{"compound": "Mo2Cr2CN3", "space_group": "P-3m1", "method": "PBEsol", "volume [A^3/atom]": 9.0}
{"compound": "Ba2AlTaO6", "space_group": "P4/mmm", "system": "[100]–[001] shear strain: +3.6%", "method": "PBEsol", "remark": "doubtful", "harmonic average of the effective mass of holes over crystal directions [m0]": 1.323}